Calculated properties

## Ba2GeO2S2 [P21/m, monoclinic]
r2SCAN shifted to the HSE06 gap results
refractive index in the long-wavelength limit: 2.02
ε∞: 4.10
589 nm refractive index: 2.08
birefringence in the long-wavelength limit: 0.133
birefringence value (Δn) at λ = 589 nm: 0.153
constringence: 27

## NiZnCu2Te4 [I-42m, tetragonal]
r2SCAN+rVV10 results
logarithmic derivative of the magnetic moment with respect to volume: 6.01
K: 58.8 GPa

## ThCsSe2 [P63/mmc, hexagonal]
r2SCAN+rVV10 results
atomic volume: 33.1 Å³ per atom

## AuHf6As2 [P-62m, hexagonal]
r2SCAN meta-GGA results
number of electrons in occupied 5d states per Hf atom: 3.1
band center ε_5d − EF of occupied Hf states: -2.10 eV
number of electrons in occupied 5d states per Au atom: 9.2
band center ε_5d − EF of occupied Au states: -6.28 eV
number of electrons in occupied 4s states per As atom: 1.5
band center ε_4s − EF of occupied As states: -12.08 eV

## NiNb4S8 [P63/mmc]
r2SCAN meta-GGA results
magnetisation μ0M: 0.085 T
spin polarisation at the Fermi level: 7 %

## ZnWTi2 [P4/mmm, tetragonal]
r2SCAN meta-GGA results
elastic shear modulus: 58.1 GPa
E-modulus: 154 GPa
Poisson's ratio: 0.33
mass density: 9.08 g/cm3
K: 145 GPa
universal anisotropy factor AU: 0.24

## BaSeS [Cccm]
r2SCAN+rVV10 results
average QTAIM charge of Ba: 1.47 e
average QTAIM charge of Se: -0.55 e
average QTAIM charge of S: -0.92 e

## RuNi2La4 [I-42d, tetragonal]
r2SCAN meta-GGA results
remark: metallic, and in good metals electrons carry most of the heat
B/G ratio: 4.72
vl: 3.00 km s⁻¹
shear sound velocity: 1.22 km s⁻¹
mean sound velocity vm: 1.38 km s⁻¹
ΘD: 140 K
κL,min: 0.35 W/m-K

## GdHBrCl [P-3m1, trigonal]
r2SCAN+rVV10 results
average QTAIM charge of Gd: 1.95 e
average QTAIM charge of H: -0.60 e
average QTAIM charge of Br: -0.64 e
average QTAIM charge of Cl: -0.70 e

## Mn2CoRhAs2 [Pm]
r2SCAN meta-GGA results
minimum Co–As interatomic distance: 2.31 Å
minimum Rh–As interatomic distance: 2.43 Å
minimum Mn–As interatomic distance: 2.49 Å

## Sn3Mg5Sr [Cmcm, orthorhombic]
r2SCAN meta-GGA results
minimum Mg–Sn interatomic distance: 2.85 Å
shortest Mg–Mg distance: 3.00 Å
minimum Sr–Sn interatomic distance: 3.49 Å

## TiNbMoZn [P4mm]
r2SCAN meta-GGA results
interband ε2 at 3 eV: 23
interband ε2 at 5 eV: 11

## AlMgY [P63/mmc, hexagonal]
r2SCAN meta-GGA results
mean imaginary part of the interband dielectric function from 800 to 2500 nm: 24

## PtCu4O5 [P2/m, monoclinic]
r2SCAN+U results
minimum Cu–O interatomic distance: 1.93 Å
minimum Pt–O interatomic distance: 2.01 Å

## La2CuTiS5 [Cmc21]
r2SCAN meta-GGA results
average spin moment ms per Ti site including the moments it induces: 0.80 μB

## Cu9BaGe4 [I4/mcm, tetragonal]
r2SCAN meta-GGA results
magnitude of e²qQ/h at the Ge site: 30.1 MHz
highest Ge NQR frequency: 4.94 MHz

## PoS2 [C2/m, monoclinic]
r2SCAN+rVV10 results
number of electrons in occupied 6p states per Po atom: 3.5
occupied Po 6p band center relative to the valence band maximum: -2.78 eV
number of electrons in occupied 3p states per S atom: 4.3
occupied S 3p band center relative to the valence band maximum: -3.73 eV

## VCs2Cl5F [I4mm, tetragonal]
r2SCAN+U+rVV10 results
mean Cs Bader volume: 35.9 Å³
mean V Bader volume: 7.9 Å³
mean Cl Bader volume: 30.4 Å³
mean F Bader volume: 17.5 Å³

## Eu2Li [I4/mmm, tetragonal]
r2SCAN meta-GGA results
real part of the relative permittivity at 633 nm: -5.1
dielectric loss factor ε″ at 633 nm wavelength: 14

## AuY8Ge5 [I-4, tetragonal]
r2SCAN meta-GGA results
DOS at EF with SOC: 0.45 per eV per atom

## GaZn2Ag9 [P4/mmm, tetragonal]
r2SCAN meta-GGA results
partial DOS of Ag 4d states at EF per eV and Ag atom: 0.047
partial DOS of Zn 3d states at EF per eV and Zn atom: 0.004
partial DOS of Ga 4s states at EF per eV and Ga atom: 0.085
partial DOS of Ga 4p states at EF per eV and Ga atom: 0.63

## Na3GdBr3Cl3 [R3]
r2SCAN+rVV10 results
valence band effective density of states Nv at 300 K: 2.2e+20 cm⁻³
spacing between the uppermost valence band and the next one of like spin: 0.00 eV
energy separation between the spin-up and spin-down valence-band maxima: 0.05 eV

## MoCaO3 [P21/c, monoclinic]
r2SCAN+U results
pressure derivative of the band gap: -1.4 meV/GPa
computed volume deformation potential of the band gap aV: 0.25 eV
computed volume deformation potential of the minimum direct band gap: 0.40 eV
logarithmic derivative of the magnetic moment with respect to volume: 0.36
K: 179 GPa

## CsSF5 [P21/m, monoclinic]
r2SCAN meta-GGA results
principal EFG component Vzz at the Cs site: -2.89 ×10²¹ V/m²
ηQ(Cs): 0.88
magnitude of e²qQ/h at the Cs site: 0.240 MHz
highest Cs NQR frequency: 0.047 MHz
principal EFG component Vzz at the S site: -13.8 ×10²¹ V/m²
ηQ(S): 0.01